Within r²SCAN, TaW₅Mo₄ in #123 (+3% (001) biaxial strain) is found to have a unit-cell parameter a of 3.269 Å, a unit-cell parameter c of 15.58 Å, a crystallographic density D_x of 14.80 g/cm^3, an average nearest-neighbor distance of 2.779 Å, a minimum distance from W to its nearest neighbors of 2.770 Å and a longest W–neighbour distance in the first coordination sphere of 2.819 Å.